Compound & Symmetry & Functional & Excess of the smallest direct bandgap over the fundamental bandgap at the DD-r2SCANH level [eV] \\
\hline
SrYCl5 & C2/c & DD-r2SCANH with spin-orbit coupling & 0.09 \\
orthorhombic GaLiSe$_{2}$ & - & DD-r2SCANH with spin-orbit coupling & 0.00 \\
zirconium tungsten oxide (ZrW$_{2}$O$_{8}$) & P2$_{1}$3 & DD-r2SCANH with spin-orbit coupling & 0.07 \\
cesium tantalum nitride (CsTaN$_{2}$) & I-42d & DD-r2SCANH with spin-orbit coupling & 0.05 \\
CdZn4S5 & R3m & DD-r2SCANH with spin-orbit coupling & 0.00 \\
Bi$_{3}$S$_{6}$Sb & P2$_{1}$/m & DD-r2SCANH with spin-orbit coupling & 0.05 \\
InAlN2 & Pna21 & DD-r2SCANH with spin-orbit coupling & 0.00 \\
Ag$_{2}$BGaSe$_{4}$ & I-4 & DD-r2SCANH with spin-orbit coupling & 0.01 \\
AgCuGeTe$_{4}$Zn & I-4 & DD-r2SCANH with spin-orbit coupling & 0.03 \\
ordered CdSn$_{0.5}$Ge$_{0.5}$P$_{2}$ & I-4 & DD-r2SCANH with spin-orbit coupling & 0.00 \\
barium scandium oxide (Ba$_{2}$Sc$_{2}$O$_{5}$) & Ima2 & DD-r2SCANH with spin-orbit coupling & 0.00 \\
stibnite S$_{3}$Sb$_{2}$ & Pnma & DD-r2SCANH with spin-orbit coupling & 0.09 \\
Mg3TeSe2 & P-3m1 & DD-r2SCANH with spin-orbit coupling & 1.03 \\
wurtzite ILi & - & DD-r2SCANH with spin-orbit coupling & 0.00 \\
ThTa2O7 & C2/m & DD-r2SCANH with spin-orbit coupling & 0.00 \\
cadmium zinc selenide (Cd$_{2}$ZnSe$_{3}$) & Cmc2$_{1}$ & DD-r2SCANH with spin-orbit coupling & 0.00 \\
indium gallium telluride (InGa$_{2}$Te$_{3}$) & C2/m & DD-r2SCANH with spin-orbit coupling & 0.02 \\
Ag$_{2}$SiTe$_{4}$Zn & I-4 & DD-r2SCANH with spin-orbit coupling & 0.00 \\
zinc tantalum nitride (Zn$_{2}$TaN$_{3}$) & Cmc2$_{1}$ & DD-r2SCANH with spin-orbit coupling & 0.07 \\
Sr6P3N & R-3 & DD-r2SCANH with spin-orbit coupling & 0.21 \\
Ag2InGaSe4 & I-4 & DD-r2SCANH with spin-orbit coupling & 0.00 \\
strontium aluminum oxide (Sr$_{3}$Al$_{2}$O$_{6}$) & R-3 & DD-r2SCANH with spin-orbit coupling & 0.02 \\
lithium barium tantalum nitride (Li$_{3}$Ba$_{2}$TaN$_{4}$) & C2/c & DD-r2SCANH with spin-orbit coupling & 0.12 \\
Cd$_{2}$SeTe$_{2}$Zn & Cmc2$_{1}$ & DD-r2SCANH with spin-orbit coupling & 0.00 \\